Relaxed structures from a DFT study of Si on C's site at the C core of the 90° Shockley partial in SiC (F-43m)

They can include metastable forms and reference structures, such as a clean host or a free molecule. Learned potentials proposed many of the starting structures, and made any amorphous part.

The defect in the dipole's cell (C287Si289, charge -2), relaxed in r2SCAN:
576
Lattice="15.0888 -15.1411 0.0158 16.9147 15.1411 -0.0209 0 0 12.3218" pbc="T T T"
Si 17.46 -12.282 0.012
C 12.055 -10.414 0.011
Si 13.836 -9.775 0.01
C 8.441 -7.876 0.017
C 13.82 -7.884 0.007
Si 15.603 -7.252 0.006
C 15.637 -5.367 0.006
C 20.927 -5.377 0.004
Si 22.702 -4.778 0.018
Si 6.602 -4.693 0.011
Si 17.42 -4.733 0.004
C 22.761 -2.885 0.016
C 27.859 -2.923 0.016
C 6.526 -2.801 0.006
C 12.191 -2.827 0
C 17.521 -2.847 0.004
Si 2.879 -2.194 0.011
Si 14.027 -2.201 0.002
C 2.621 -0.307 0.033
C 14.286 -0.318 0.003
Si 0.819 0.322 0.006
Si 6.054 0.362 0.016
C 16.278 2.211 -0.002
C 27.274 2.155 0.016
Si 18.077 2.843 -0.005
Si 29.05 2.833 0
Si 12.829 2.89 -0.001
C 18.156 4.737 -0.001
C 23.541 4.701 0.031
C 12.87 4.758 0.004
Si 25.349 5.341 0.005
Si 14.635 5.371 0.001
Si 19.949 5.358 0.003
C 9.342 7.237 -0.003
C 14.64 7.252 0.004
C 19.968 7.259 0.001
Si 11.11 7.838 0.022
Si 16.405 7.885 -0.001
Si 21.757 7.893 0.005
C 16.368 9.774 -0.004
C 21.732 9.795 -0.005
Si 12.834 10.347 0.008
Si 18.132 10.409 -0.007
C 18.035 12.3 -0.014
Si 14.486 12.9 -0.01
Si 10.915 0.491 0.138
Si 23.527 2.782 0.076
C 11.092 9.697 0.053
Si 24.544 -2.299 0.158
C 25.159 -0.479 0.733
Si 8.818 0.5 1.164
C 9.407 -2.734 1.449
C 26.664 -0.499 1.378
C 14.74 -10.405 1.55
C 20.032 -10.365 1.53
Si 16.506 -9.767 1.548
C 11.127 -7.886 1.547
C 16.489 -7.884 1.545
C 21.776 -7.88 1.537
Si 12.926 -7.251 1.549
Si 23.547 -7.292 1.548
Si 18.258 -7.245 1.543
C 12.961 -5.355 1.548
C 18.288 -5.367 1.543
C 7.549 -5.294 1.547
Si 9.367 -4.66 1.51
Si 14.765 -4.729 1.546
Si 20.061 -4.748 1.544
C 20.145 -2.866 1.538
C 14.869 -2.841 1.549
Si 21.919 -2.266 1.548
Si 11.336 -2.154 1.525
Si 16.68 -2.203 1.544
C 22.167 -0.376 1.488
C 16.91 -0.318 1.536
Si 18.719 0.315 1.513
Si 30.202 0.312 1.527
C 3.262 2.23 1.534
C 13.649 2.216 1.54
C 18.951 2.205 1.533
C 8.45 2.316 1.465
Si 15.428 2.846 1.54
Si 20.782 2.814 1.536
Si 4.984 2.906 1.516
Si 10.204 2.941 1.524
C 15.499 4.736 1.541
C 20.844 4.719 1.544
C 26.243 4.67 1.539
C 10.223 4.791 1.538
Si 6.698 5.404 1.507
Si 11.996 5.371 1.544
Si 17.278 5.367 1.539
C 17.294 7.261 1.54
C 22.664 7.263 1.549
Si 13.754 7.865 1.547
Si 19.073 7.893 1.539
C 19.044 9.791 1.535
Si 15.47 10.39 1.539
Si 20.823 10.434 1.534
C 15.383 12.276 1.53
Si 17.12 12.929 1.527
C 16.907 14.821 1.526
C 13.06 -12.936 1.552
Si 14.819 -12.292 1.553
Si 11.13 -9.799 1.552
Si 7.543 -7.225 1.558
C 23.544 -5.442 1.556
Si 25.296 -4.84 1.621
C 3.827 -2.809 1.556
Si 26.987 -2.342 1.571
Si 5.614 -2.143 1.568
C 5.339 -0.255 1.613
C 11.755 -0.301 1.59
Si 3.486 0.345 1.565
Si 13.5 0.323 1.56
Si 26.268 2.735 1.56
Si 22.647 5.343 1.568
C 11.995 7.233 1.557
C 13.722 9.743 1.55
C 25.274 -2.993 1.707
C 24.374 2.122 1.659
Si 23.911 0.245 1.898
C 9.092 -0.278 2.892
Si 8.602 -2.106 3.021
C 29.309 -0.338 3.024
Si 21.327 0.273 3.021
Si 27.444 0.265 2.982
Si 7.581 2.947 3.014
C 7.581 4.802 3.041
C 15.719 -12.925 3.092
Si 17.468 -12.283 3.094
C 12.051 -10.42 3.089
C 17.396 -10.401 3.087
Si 13.834 -9.778 3.088
Si 19.15 -9.756 3.081
C 8.44 -7.879 3.095
C 13.821 -7.887 3.086
C 19.13 -7.885 3.082
Si 15.604 -7.253 3.085
Si 20.894 -7.27 3.079
Si 10.235 -7.227 3.084
C 15.641 -5.367 3.084
C 20.902 -5.413 3.084
C 10.255 -5.303 3.071
Si 22.667 -4.842 3.089
Si 12.078 -4.705 3.086
Si 17.425 -4.73 3.082
Si 6.654 -4.633 3.093
C 22.675 -3.016 3.085
C 27.866 -2.916 3.111
C 12.159 -2.809 3.096
C 17.529 -2.848 3.08
C 6.645 -2.667 3.092
Si 2.874 -2.196 3.091
Si 14.019 -2.193 3.092
Si 19.315 -2.219 3.076
C 2.632 -0.305 3.09
C 14.288 -0.314 3.114
C 19.535 -0.331 3.058
Si 0.835 0.325 3.077
Si 10.869 0.345 3.09
Si 16.087 0.321 3.09
C 11.017 2.235 3.059
C 16.282 2.212 3.079
C 21.653 2.164 3.095
C 27.251 2.165 3.069
C 5.823 2.353 3.068
Si 12.795 2.847 3.075
Si 18.08 2.845 3.074
Si 29.036 2.825 3.064
C 12.852 4.728 3.082
C 18.159 4.74 3.078
C 23.543 4.695 3.125
Si 25.348 5.335 3.085
Si 9.346 5.396 3.072
Si 14.625 5.357 3.081
Si 19.954 5.365 3.082
C 14.635 7.24 3.084
C 9.341 7.251 3.08
C 19.977 7.272 3.079
Si 11.112 7.841 3.099
Si 16.402 7.879 3.081
Si 21.769 7.914 3.083
C 11.097 9.695 3.124
C 16.367 9.769 3.078
C 21.762 9.837 3.075
Si 12.836 10.348 3.096
Si 18.13 10.406 3.075
C 18.033 12.296 3.068
Si 14.479 12.912 3.063
Si 6.018 0.502 3.216
Si 23.523 2.773 3.182
Si 24.357 -2.348 3.258
C 23.837 -0.511 3.733
Si 8.11 0.509 4.249
C 22.297 -0.499 4.408
C 26.755 -0.382 4.546
C 8.439 2.32 4.548
C 13.043 -12.938 4.626
Si 14.811 -12.297 4.63
C 14.735 -10.409 4.629
C 20.03 -10.362 4.63
Si 11.148 -9.775 4.63
Si 16.503 -9.77 4.627
C 11.138 -7.872 4.623
C 16.486 -7.887 4.626
C 21.778 -7.879 4.62
Si 23.548 -7.285 4.635
Si 7.542 -7.224 4.636
Si 12.932 -7.246 4.624
Si 18.255 -7.25 4.623
C 12.967 -5.354 4.621
C 18.283 -5.374 4.623
C 23.545 -5.429 4.641
C 7.549 -5.296 4.632
Si 20.055 -4.761 4.622
Si 9.364 -4.662 4.621
Si 14.77 -4.728 4.624
C 20.13 -2.889 4.62
C 3.81 -2.828 4.625
C 14.879 -2.845 4.623
C 9.4 -2.735 4.619
Si 21.899 -2.326 4.609
Si 26.967 -2.277 4.63
Si 16.689 -2.203 4.619
Si 5.579 -2.144 4.629
C 16.928 -0.318 4.62
Si 3.424 0.337 4.649
Si 13.432 0.336 4.646
Si 18.725 0.319 4.601
Si 30.167 0.31 4.581
C 3.256 2.231 4.624
C 13.637 2.218 4.62
C 18.945 2.211 4.615
Si 15.424 2.844 4.618
Si 20.766 2.828 4.618
Si 26.339 2.815 4.634
Si 4.981 2.912 4.62
Si 10.198 2.896 4.597
C 15.496 4.735 4.621
C 20.839 4.73 4.624
C 26.279 4.717 4.62
C 10.218 4.763 4.607
Si 6.7 5.401 4.593
Si 11.99 5.36 4.623
Si 17.277 5.365 4.619
Si 22.64 5.361 4.639
C 11.994 7.224 4.632
C 17.293 7.258 4.62
C 22.661 7.274 4.625
Si 13.754 7.858 4.626
Si 19.072 7.888 4.62
C 13.725 9.733 4.628
C 19.041 9.784 4.615
Si 15.47 10.392 4.617
Si 20.818 10.425 4.615
C 15.38 12.283 4.607
Si 17.119 12.931 4.606
C 16.901 14.824 4.591
Si 25.304 -4.832 4.676
C 25.283 -2.977 4.727
Si 11.294 -2.156 4.652
C 5.166 -0.281 4.683
C 11.57 -0.271 4.694
C 24.557 2.151 4.726
Si 25.004 0.263 4.926
C 7.826 -0.282 5.96
Si 21.482 0.266 6.043
Si 8.325 -2.137 6.094
C 19.613 -0.334 6.099
C 29.366 -0.34 6.132
Si 16.081 0.323 6.148
Si 27.569 0.263 6.089
C 21.686 2.169 6.131
C 5.874 2.257 6.145
Si 7.591 2.932 6.102
C 7.579 4.788 6.127
Si 9.347 5.381 6.146
C 18.036 12.299 6.149
Si 14.477 12.905 6.144
C 15.71 -12.926 6.173
Si 17.459 -12.282 6.174
C 12.054 -10.413 6.171
C 17.394 -10.397 6.168
Si 13.835 -9.775 6.17
Si 19.147 -9.74 6.162
C 8.442 -7.872 6.175
C 13.82 -7.883 6.167
C 19.134 -7.869 6.163
Si 15.604 -7.251 6.166
Si 20.903 -7.252 6.161
Si 10.239 -7.235 6.163
C 15.639 -5.366 6.166
C 20.924 -5.38 6.166
C 10.269 -5.327 6.15
Si 22.697 -4.788 6.181
Si 6.603 -4.692 6.172
Si 12.089 -4.713 6.162
Si 17.424 -4.73 6.163
C 22.752 -2.902 6.18
C 27.855 -2.923 6.164
C 6.527 -2.8 6.168
C 12.191 -2.826 6.16
C 17.529 -2.845 6.161
Si 2.879 -2.194 6.174
Si 14.027 -2.201 6.162
Si 19.323 -2.216 6.151
C 2.621 -0.307 6.196
C 14.285 -0.317 6.162
Si 0.817 0.323 6.17
Si 6.055 0.362 6.178
C 16.277 2.212 6.158
C 27.269 2.161 6.165
C 11.072 2.34 6.153
Si 18.077 2.845 6.154
Si 23.535 2.803 6.191
Si 29.044 2.833 6.155
Si 12.828 2.891 6.16
C 18.156 4.738 6.161
C 23.543 4.715 6.172
C 12.87 4.758 6.165
Si 25.35 5.347 6.161
Si 14.634 5.371 6.163
Si 19.95 5.359 6.164
C 9.341 7.236 6.155
C 14.64 7.251 6.167
C 19.969 7.259 6.163
Si 11.111 7.834 6.17
Si 16.405 7.885 6.162
Si 21.757 7.895 6.167
C 11.093 9.69 6.189
C 16.368 9.774 6.159
C 21.733 9.796 6.157
Si 12.833 10.346 6.163
Si 18.132 10.409 6.155
Si 24.521 -2.329 6.313
Si 10.914 0.491 6.299
C 25.068 -0.502 6.715
Si 8.818 0.5 7.326
C 26.587 -0.5 7.478
C 9.408 -2.734 7.61
C 22.146 -0.375 7.643
Si 18.728 0.315 7.649
C 8.449 2.316 7.627
C 13.051 -12.935 7.71
Si 14.813 -12.293 7.713
C 14.737 -10.406 7.71
C 20.03 -10.368 7.691
Si 11.132 -9.794 7.711
Si 16.504 -9.769 7.709
C 11.129 -7.882 7.707
C 16.487 -7.885 7.706
C 21.773 -7.886 7.698
Si 23.544 -7.302 7.709
Si 7.544 -7.225 7.718
Si 12.927 -7.249 7.709
Si 18.256 -7.248 7.704
C 23.54 -5.456 7.716
C 12.962 -5.354 7.708
C 18.285 -5.369 7.703
C 7.549 -5.294 7.708
Si 20.057 -4.751 7.706
Si 9.368 -4.66 7.67
Si 14.766 -4.728 7.705
C 20.141 -2.868 7.699
C 3.828 -2.81 7.718
C 14.871 -2.84 7.707
Si 21.915 -2.272 7.707
Si 26.97 -2.337 7.707
Si 11.337 -2.153 7.685
Si 16.682 -2.203 7.699
Si 5.614 -2.143 7.73
C 16.915 -0.318 7.681
Si 3.486 0.344 7.726
Si 13.501 0.324 7.72
Si 30.175 0.312 7.678
C 3.261 2.229 7.695
C 13.649 2.217 7.702
C 18.957 2.204 7.686
Si 15.428 2.846 7.701
Si 20.789 2.812 7.689
Si 26.269 2.754 7.701
Si 4.984 2.904 7.678
Si 10.204 2.941 7.685
C 15.499 4.736 7.703
C 20.849 4.717 7.701
C 26.248 4.683 7.696
C 10.222 4.79 7.698
Si 22.653 5.338 7.725
Si 6.697 5.399 7.667
Si 11.994 5.372 7.704
Si 17.279 5.366 7.701
C 11.993 7.235 7.714
C 17.294 7.26 7.702
C 22.667 7.26 7.709
Si 13.752 7.867 7.707
Si 19.074 7.892 7.701
C 13.717 9.746 7.709
C 19.044 9.79 7.697
Si 15.466 10.392 7.698
Si 20.824 10.433 7.696
C 15.375 12.28 7.687
Si 17.113 12.93 7.687
C 16.891 14.822 7.683
Si 25.302 -4.881 7.76
C 25.29 -3.055 7.816
C 5.34 -0.255 7.774
C 11.756 -0.3 7.75
C 24.387 2.191 7.753
Si 23.921 0.349 7.854
C 9.093 -0.278 9.054
Si 27.393 0.269 9.143
C 12.05 -10.42 9.25
C 17.393 -10.404 9.248
Si 13.833 -9.779 9.249
Si 19.147 -9.761 9.242
C 13.82 -7.888 9.247
C 19.125 -7.893 9.243
Si 15.602 -7.254 9.246
Si 20.887 -7.28 9.24
Si 10.237 -7.224 9.245
C 15.638 -5.369 9.245
C 20.888 -5.429 9.246
C 10.256 -5.302 9.232
Si 12.079 -4.704 9.247
Si 17.421 -4.733 9.243
C 22.652 -3.044 9.247
C 17.52 -2.851 9.239
Si 19.304 -2.223 9.235
Si 8.602 -2.107 9.182
C 2.628 -0.305 9.249
C 19.497 -0.333 9.203
C 29.28 -0.336 9.177
Si 0.828 0.324 9.233
Si 16.093 0.319 9.245
Si 21.272 0.281 9.17
C 11.017 2.236 9.221
C 16.285 2.21 9.238
C 27.233 2.171 9.225
C 5.823 2.351 9.229
Si 12.795 2.848 9.237
Si 18.085 2.84 9.233
Si 29.028 2.822 9.222
Si 7.581 2.945 9.175
C 12.851 4.731 9.243
C 18.162 4.737 9.238
C 7.58 4.799 9.202
Si 25.353 5.339 9.245
Si 9.345 5.393 9.234
Si 14.624 5.358 9.242
Si 19.958 5.361 9.242
C 9.339 7.246 9.242
C 14.633 7.242 9.245
C 19.978 7.268 9.24
Si 16.4 7.88 9.241
Si 21.771 7.908 9.245
C 16.363 9.77 9.238
C 21.764 9.833 9.236
Si 18.128 10.406 9.235
C 18.03 12.296 9.227
Si 14.467 12.916 9.218
C 15.715 -12.927 9.251
Si 17.464 -12.285 9.254
C 8.441 -7.877 9.256
Si 22.652 -4.865 9.252
Si 6.655 -4.635 9.254
C 27.85 -2.904 9.262
C 12.16 -2.808 9.256
C 6.646 -2.668 9.253
Si 2.871 -2.197 9.25
Si 14.02 -2.193 9.251
C 14.292 -0.314 9.272
Si 10.87 0.345 9.251
C 21.653 2.162 9.253
Si 23.538 2.758 9.335
C 23.549 4.687 9.287
Si 11.111 7.835 9.261
C 11.094 9.686 9.284
Si 12.828 10.353 9.254
Si 24.405 -2.503 9.36
Si 6.018 0.501 9.377
Si 23.767 -0.43 9.961
Si 8.111 0.508 10.411
C 22.047 -0.495 10.655
Si 30.164 0.308 10.734
C 8.439 2.32 10.71
C 16.898 14.824 10.746
C 13.037 -12.94 10.786
Si 14.808 -12.299 10.79
C 14.733 -10.411 10.79
C 20.029 -10.364 10.791
Si 11.154 -9.767 10.791
Si 16.501 -9.772 10.788
C 11.141 -7.867 10.785
C 16.483 -7.89 10.787
C 21.776 -7.883 10.781
Si 18.251 -7.254 10.784
Si 23.547 -7.288 10.798
Si 7.543 -7.227 10.798
Si 12.934 -7.243 10.785
C 12.967 -5.353 10.783
C 18.274 -5.381 10.785
C 23.546 -5.435 10.804
C 7.549 -5.298 10.794
Si 20.043 -4.771 10.784
Si 9.365 -4.663 10.783
Si 14.769 -4.729 10.786
C 20.106 -2.906 10.784
C 3.81 -2.829 10.785
C 14.877 -2.846 10.785
C 9.401 -2.736 10.78
Si 21.865 -2.339 10.776
Si 26.971 -2.279 10.804
Si 11.295 -2.156 10.813
Si 16.684 -2.205 10.781
Si 5.579 -2.144 10.789
C 26.794 -0.379 10.76
C 5.165 -0.281 10.842
C 16.921 -0.321 10.782
Si 3.423 0.336 10.808
Si 13.436 0.335 10.806
Si 18.713 0.315 10.768
C 3.255 2.23 10.783
C 13.639 2.218 10.781
C 18.946 2.206 10.777
Si 15.426 2.842 10.777
Si 20.769 2.825 10.782
Si 26.353 2.843 10.804
Si 4.98 2.91 10.781
Si 10.199 2.896 10.759
C 15.497 4.733 10.781
C 20.84 4.726 10.786
C 26.29 4.736 10.783
C 10.218 4.763 10.769
Si 22.644 5.347 10.806
Si 6.699 5.399 10.754
Si 11.989 5.362 10.786
Si 17.278 5.363 10.779
C 11.991 7.228 10.798
C 17.293 7.257 10.78
C 22.664 7.265 10.789
Si 13.752 7.861 10.787
Si 19.072 7.887 10.78
C 13.72 9.739 10.788
C 19.04 9.783 10.774
Si 15.466 10.393 10.776
Si 20.818 10.423 10.774
C 15.375 12.284 10.764
Si 17.115 12.931 10.764
Si 25.312 -4.852 10.853
C 25.306 -3.012 10.904
C 11.573 -0.271 10.854
C 24.588 2.211 10.938
Si 25.155 0.378 11.368
C 7.825 -0.283 12.121
C 15.71 -12.926 12.333
C 17.395 -10.397 12.329
Si 19.148 -9.739 12.323
C 19.135 -7.868 12.324
Si 10.239 -7.237 12.325
Si 20.905 -7.25 12.322
C 10.269 -5.328 12.312
Si 12.089 -4.714 12.324
Si 19.31 -2.219 12.319
Si 8.324 -2.137 12.255
C 19.568 -0.333 12.295
C 29.407 -0.346 12.304
Si 16.082 0.321 12.315
Si 21.404 0.267 12.25
Si 27.634 0.254 12.283
C 21.673 2.164 12.303
C 5.874 2.257 12.305
C 11.073 2.34 12.314
Si 7.59 2.932 12.263
C 7.58 4.788 12.289
Si 9.347 5.382 12.309
